First-principles data

We ran transition-state theory on HSE06-D3(BJ)//r2SCAN+rVV10 on benzaldehyde adsorbed on OH-terminated amorphous SiO2 (4.1 OH nm⁻²) (in-plane cell area 1.45 nm², pressure of the gas 10 Pa) (remark: not checked against measurements; one patch of a glass that a learned potential made; the slab has a lower form) and found that its log10 θeq of the intact molecule at 250 °C, neglecting reactions is -1.5. When Mo(CO)6 adsorbed on a full inhibitor layer of CF3COOH (bound by CF3COOH + OH* → C2O2F3* + H2O; 3.6 per nm²), less one molecule per cell, on OH-terminated amorphous Al2O3 (7.2 OH nm⁻²) (1.11 nm² of surface per supercell) is calculated with r2SCAN+rVV10 (remark: one patch of a glass that a learned potential made; the slab has a lower form), the shortest distance from the molecule's O to the surface's Al is 2.31 Å, the z(Mo, precursor) − z(top heavy atom, undisturbed layer) is -0.4 Å and the net QTAIM (Bader) charge of the adsorbed species is 0.00 e.